When LaNaS2 (#166) is calculated with r2SCAN+rVV10, the static permittivity is 13.4.